DFT results

AlGaSe$_{3}$ (Cc, No. 9), at 300 K | r2SCAN+rVV10 | frequency at which the normalised accumulated lattice thermal conductivity for 100 nm crystallites reaches 50% 49 1/cm | frequency at which the normalised accumulated lattice thermal conductivity for 100 nm crystallites reaches 90% 102 1/cm
yttrium oxide carbodiimide (P$\bar{3}$m1, No. 164), at 600 K | r²SCAN | frequency at which the normalised accumulated lattice thermal conductivity for 100 nm crystallites reaches 50% 110 1/cm | frequency at which the normalised accumulated lattice thermal conductivity for 100 nm crystallites reaches 90% 213 1/cm
GdBO3 (C2/c), at 600 K | r²SCAN | frequency at which the normalised accumulated lattice thermal conductivity for 100 nm crystallites reaches 50% 71 1/cm | frequency at which the normalised accumulated lattice thermal conductivity for 100 nm crystallites reaches 90% 334 1/cm
AlFeMgO$_{4}$ (P4$_{1}$22, No. 91), at 300 K | r2SCAN+U | frequency at which the normalised accumulated lattice thermal conductivity for 100 nm crystallites reaches 50% 109 1/cm | frequency at which the normalised accumulated lattice thermal conductivity for 100 nm crystallites reaches 90% 268 1/cm
BaCaMg$_{2}$Si$_{2}$ (P$\bar{3}$m1, No. 164), at 300 K | r²SCAN | frequency at which the normalised accumulated lattice thermal conductivity for 100 nm crystallites reaches 50% 74 1/cm | frequency at which the normalised accumulated lattice thermal conductivity for 100 nm crystallites reaches 90% 242 1/cm
Cs$_{2}$NaP$_{2}$Sc (Ibam, No. 72), at 300 K | r2SCAN+rVV10 | frequency at which the normalised accumulated lattice thermal conductivity for 100 nm crystallites reaches 50% 49 1/cm | frequency at which the normalised accumulated lattice thermal conductivity for 100 nm crystallites reaches 90% 178 1/cm
CoO$_{4}$PdZn (Imma, No. 74), at 300 K | r2SCAN+U | frequency at which the normalised accumulated lattice thermal conductivity for 100 nm crystallites reaches 50% 90 1/cm | frequency at which the normalised accumulated lattice thermal conductivity for 100 nm crystallites reaches 90% 238 1/cm
GaTeCl (Pnnm), at 600 K | r2SCAN+rVV10 | frequency at which the normalised accumulated lattice thermal conductivity for 100 nm crystallites reaches 50% 41 1/cm | frequency at which the normalised accumulated lattice thermal conductivity for 100 nm crystallites reaches 90% 96 1/cm
As$_{2}$Ca$_{2}$Zn (Cmc2$_{1}$, No. 36), at 300 K | r²SCAN | frequency at which the normalised accumulated lattice thermal conductivity for 100 nm crystallites reaches 50% 61 1/cm | frequency at which the normalised accumulated lattice thermal conductivity for 100 nm crystallites reaches 90% 156 1/cm
CaO$_{6}$SiTe (P312, No. 149), at 600 K | r²SCAN | frequency at which the normalised accumulated lattice thermal conductivity for 100 nm crystallites reaches 50% 110 1/cm | frequency at which the normalised accumulated lattice thermal conductivity for 100 nm crystallites reaches 90% 270 1/cm
AsIrSe (Pca2$_{1}$, No. 29), at 600 K | r²SCAN | frequency at which the normalised accumulated lattice thermal conductivity for 100 nm crystallites reaches 50% 87 1/cm | frequency at which the normalised accumulated lattice thermal conductivity for 100 nm crystallites reaches 90% 172 1/cm
monazite-type BiPO4 (P21/c), at 300 K | r²SCAN | frequency at which the normalised accumulated lattice thermal conductivity for 100 nm crystallites reaches 50% 80 1/cm | frequency at which the normalised accumulated lattice thermal conductivity for 100 nm crystallites reaches 90% 519 1/cm
Mg$_{2}$NiO$_{8}$Ta$_{2}$ (C2/c, No. 15), at 600 K | r2SCAN+U | frequency at which the normalised accumulated lattice thermal conductivity for 100 nm crystallites reaches 50% 70 1/cm | frequency at which the normalised accumulated lattice thermal conductivity for 100 nm crystallites reaches 90% 395 1/cm
GaMnS$_{7}$Sm$_{3}$ (P6$_{3}$, No. 173), at 600 K | r²SCAN | frequency at which the normalised accumulated lattice thermal conductivity for 100 nm crystallites reaches 50% 38 1/cm | frequency at which the normalised accumulated lattice thermal conductivity for 100 nm crystallites reaches 90% 94 1/cm
GeRuS (Pmn2$_{1}$, No. 31), at 300 K | r²SCAN | frequency at which the normalised accumulated lattice thermal conductivity for 100 nm crystallites reaches 50% 113 1/cm | frequency at which the normalised accumulated lattice thermal conductivity for 100 nm crystallites reaches 90% 200 1/cm
HfIn$_{3}$Se$_{8}$Y$_{3}$ (R$\bar{3}$m, No. 166), at 300 K | r2SCAN+rVV10 | frequency at which the normalised accumulated lattice thermal conductivity for 100 nm crystallites reaches 50% 48 1/cm | frequency at which the normalised accumulated lattice thermal conductivity for 100 nm crystallites reaches 90% 173 1/cm